Compound; Symmetry; Functional; Remark; Formation energy [eV per atom]
orthorhombic CdBe₃Te₄; Pmm2, no. 25; LDA; doubtful: it includes the strain energy of another functional's geometry; -0.30
cubic CsNa₂As; Fm-3m, no. 225; SCAN+rVV10; -; -0.40
MgZn2O3; Pmm2; WC; doubtful: it includes the strain energy of another functional's geometry; -2.03
cubic WMoNiAl; F-43m, no. 216; GGA-PBEsol; -; -0.01